Computed values

Task: estimate the PBEsol result for Mg4In4Ga (space group Cm).
Answer: density of states within about 0.2 eV of the Fermi level 0.416 states/eV per atom

Task: estimate the MS1 result for ordered Ge0.8Si0.2C (space group R3m).
Answer: density of states within about 0.2 eV of the Fermi level 0.147 states/eV per atom

Q: What does revTPSS give for NbMoIr6 (space group P-6m2) (+0.8% [1-100] uniaxial strain) (remark: doubtful: the average over energy may be far from the value at the Fermi level itself, and can even change the other way)?
A: The density of states within about 0.2 eV of the Fermi level is 0.489 states/eV per atom.

Q: What does r2SCAN+SOC give for PoSe3 (space group Im-3m) ((001) biaxial strain, ε = +1.5%)?
A: The density of states within about 0.2 eV of the Fermi level is 0.531 states/eV per atom and the mean Fermi velocity is 11.05 10⁵ m/s.